Simulation summary

We ran r2SCAN+U on MgVSi₂O₆ (C2/c, #15) and found that its net magnetic moment μ is 0.00 μ_B/atom.

We ran r2SCAN on LaRuSi (P4/nmm, #129) and found that its L* is 74, its CIELAB red-green coordinate a* is -3, its color parameter b* is 6 and its chroma in the CIE L*a*b* colour space is 6.

When Ba3PtAs4 (Immm) is calculated with r2SCAN+rVV10, the reflectivity for light of wavelength 450 nm is 37 %, the reflectivity for light of wavelength 550 nm is 36 %, the reflectivity for light of wavelength 633 nm is 33 % and the reflectivity for light of wavelength 650 nm is 34 %.

We ran r2SCAN + SOC on KAc₂Cl₇ (R3̄m, #166) and found that its spin splitting of the valence band is 0.00 meV, its spin-splitting parameter α of the valence band is 0.00 eV Å, its spin splitting of the conduction band is 0.00 meV and its conduction-band spin-splitting coefficient α is 0.00 eV Å.

We ran r2SCAN on K3CuF6 (P21/c) and found that its nearest-neighbour bond length d(Cu–F) is 1.89 Å and its nearest-neighbour bond length d(K–F) is 2.53 Å.

We ran r2SCAN on Li₂BeSiS₄ (I4̄, #82) and found that its energy separation between the two highest valence bands is 0.21 eV.

We ran r2SCAN on FeSn₃ (I4₁/acd, #142) and found that its cell volume per atom is 22.8 Å3/atom.

When SrZnOSe (Cmc21) is calculated with r2SCAN shifted to the HSE06 gap, the threshold energy for direct absorption of 1 per micrometer is 3.27 eV, the calculated absorption edge offset above Eg is 0.07 eV, the threshold energy for direct absorption of 10 per micrometer is 4.27 eV, the absorption coefficient at 589 nm from direct transitions is 0.00 per μm and the limiting efficiency of a 0.5-micrometre-thick solar cell based on the direct absorption spectrum is 2.4 %.